With r²SCAN+U, we obtain for SrCo4O8 (C2/m) a compression modulus of 102 GPa.
Calculations on W₂Mn₂LaSr₃O₁₂ (P1) with r²SCAN+U yield a compression modulus of 142 GPa.
Calculations on C10H11NO8Zn (P21) with r²SCAN+rVV10 yield a compression modulus of 32 GPa.
With DFT (r2SCAN), we obtain for Sn₂La (Cmcm) a compression modulus of 50 GPa.
Calculations on Ir₂BaAsP (I4mm) with DFT (r2SCAN) yield a compression modulus of 101 GPa.
With DFT (r2SCAN), we obtain for Zn₆Pd₅Rh (Cmmm) a compression modulus of 166 GPa.
Calculations on Cu₄Zr₃Si₂ (P6̄2m) with DFT (r2SCAN) yield a compression modulus of 150 GPa.
Calculations on Hf₂La₂O₅S₂ (I4/mmm) with DFT (r2SCAN) yield a compression modulus of 131 GPa.